Computed values

Q: What does transition-state theory on rev-vdW-DF2//r2SCAN+rVV10 give for the reaction MoCl5 → MoCl5* (between the inhibitors) at a full inhibitor layer of pinacolborane (bound by HBpin → BC6H12O2* + ½ H2; 2.7 per nm²) on pristine W(110) (1.48 nm² cell, gas at 10 Pa) (remark: not checked against measurements; each molecule is taken to wait as the bound ion; from a constrained structure, not a true saddle; the adsorbed precursor is ionized, so this holds only at about one per cell; the inhibitors move aside, over an unknown barrier; the top may be a constrained point on the way into the layer; with estimated vibrations)?
A: The log10 of the rate constant of the reaction from the adsorbed state in s⁻¹ (400 °C) is 2.3.

Q: What does transition-state theory on optB88-vdW//r2SCAN+rVV10 give for the reaction O-H* + Ru(EtCp)2 → O-Ru(EtCp)* + EtCpH (Ru(EtCp)2 = bis(ethylcyclopentadienyl)ruthenium) at a full inhibitor layer of benzoic acid (bound by PhCOOH + OH* → C7H5O2* + H2O; 3.4 per nm²) on amorphous SiO2 with 4.1×10¹⁴ OH/cm² (1.45 nm² cell, gas at 10 Pa) (remark: not checked against measurements; from a constrained structure, not a true saddle; one patch of a glass that a learned potential made; the slab has a lower form; with estimated vibrations)?
A: The log10 of the rate constant of the reaction from the adsorbed state in s⁻¹ (250 °C) is -54.6.

Task: estimate the transition-state theory on optB88-vdW//r2SCAN+rVV10 result for the reaction ZnEt2 → ZnEt* + Et* (ZnEt2 = diethylzinc) on amorphous HfO2 with 6.7×10¹⁴ OH/cm² (1.19 nm² cell, gas at 10 Pa) (remark: r2SCAN+rVV10 missed its lab check on sticking probabilities; one patch of a glass that a learned potential made; with estimated vibrations).
Answer: log10 of the rate constant of the reaction from the adsorbed state in s⁻¹ (250 °C) 5.4